Calculated properties

Ag3Cu3Sn2 [P-6m2, No. 187], under uniaxial strain of -2.4% in the [1-100] direction / r2SCAN / density of states within about 0.2 eV of the Fermi energy 0.257 states/eV per atom / strain energy 2.838 meV atom⁻¹ / uniaxial stress (+ tensile, − compressive) -2.062 GPa
CoCuNi2 [F-43m, No. 216] / PBE / density of states within about 0.2 eV of the Fermi energy 1.138 states/eV per atom / average electron speed at the Fermi level 1.904 10⁵ m/s / near-EF spin polarization -69.18 % / maximum spin magnetic moment on a single atom 1.805 Bohr magnetons
Al4Pt3Rh [R3, No. 146] / vdW-DF2 / density of states within about 0.2 eV of the Fermi energy 0.465 states/eV per atom
ZrTi2VC4 [Pmmm], -3.6% biaxial strain in the (001) plane / vdW-DF-cx / density of states within about 0.2 eV of the Fermi energy 0.297 states/eV per atom / strain energy 51.47 meV atom⁻¹ / mean in-plane stress (negative in compression) -23.40 GPa
Zr4CN3 [R-3m], +1.2% biaxial strain in the (0001) plane / PBEsol / density of states within about 0.2 eV of the Fermi energy 0.303 states/eV per atom / strain energy 5.065 meV atom⁻¹ / mean in-plane stress (negative in compression) 5.734 GPa
AgInSn2 [C2/m, No. 12] / AM05 / density of states within about 0.2 eV of the Fermi energy 0.408 states/eV per atom / average electron speed at the Fermi level 10.94 10⁵ m/s
W / PBEsol / density of states within about 0.2 eV of the Fermi energy 0.440 states/eV per atom / average electron speed at the Fermi level 8.272 10⁵ m/s / G_VRH 161.3 GPa / E_Hill 415.3 GPa / C11 552.0 GPa / C12 212.8 GPa [measured: shear modulus 160.6 GPa (bcc), Young's modulus 411 GPa (bcc), C11 512.6 GPa (single crystal, 293 K, ultrasonic), C12 206 GPa (single crystal)]
HfN3NbW [Imm2, No. 44] / WC / density of states within about 0.2 eV of the Fermi energy 0.396 states/eV per atom
GeSiTi [Fdd2, No. 43], pressurized to 1.5 GPa / LDA / density of states within about 0.2 eV of the Fermi energy 0.374 states/eV per atom
Ba2Te6TiZr [P-3m1, No. 164] / PBEsol / density of states within about 0.2 eV of the Fermi energy 0.456 states/eV per atom
C2NbTa [P-6m2, No. 187] / PBE / density of states within about 0.2 eV of the Fermi energy 0.400 states/eV per atom / average electron speed at the Fermi level 4.421 10⁵ m/s
AlBi2Cl2Nb [P2/m, No. 10] / rev-vdW-DF2 / density of states within about 0.2 eV of the Fermi energy 0.687 states/eV per atom